First-principles data

compound	symmetry	method	result
AlH2P3O10	P21/c	DFT (r2SCAN)	energy above hull 0.0 meV/atom; cohesive energy 5.22 eV/atom; density 2.65 g/cm³
Zr4Te5Se	C2/m	r2SCAN+rVV10	reflectance (450 nm) 30 %; reflectance (550 nm) 48 %; reflectance (633 nm) 52 %; reflectance (650 nm) 54 %
La2OTe2	Ibam	r2SCAN+rVV10 shifted to the HSE06 gap	refractive index at long wavelengths 2.78; electronic permittivity 7.71; refractive index at 589 nm 3.11; birefringence at long wavelengths 0.061; birefringence at 589 nm 0.233; onset of direct absorption at 1 per μm 1.93 eV
Sr2Zn5Al	Cmcm	DFT (r2SCAN)	states at the Fermi level per eV per atom of its element (Sr 4d) 0.88; states at the Fermi level per eV per atom of its element (Zn 3d) 0.008; states at the Fermi level per eV per atom of its element (Al 3p) 0.81
Mn3Zn2N	P4132	DFT (r2SCAN)	mean Bader basin volume (Mn) 11.1 Å³; mean Bader basin volume (Zn) 14.0 Å³; mean Bader basin volume (N) 10.2 Å³
Sc2IrIn8	P4/mmm	DFT (r2SCAN)	colour CIELAB (L*) 83; colour CIELAB (a*) -1; colour CIELAB (b*) 3; colour CIELAB (C*) 3
Ti4AlCN2	P63/mmc	DFT (r2SCAN)	states at the Fermi level per eV per atom of its element (Ti 3d) 0.71; states at the Fermi level per eV per atom of its element (Al 3p) 0.079; states at the Fermi level per eV per atom of its element (C 2p) 0.19; states at the Fermi level per eV per atom of its element (N 2p) 0.087
Sc2VTe4	Cm	r2SCAN+rVV10 shifted to the HSE06 gap	refractive index at 589 nm (at 55° from a) 3.26; refractive index at 589 nm (along b) 3.52; refractive index at 589 nm (at 28° from c) 3.83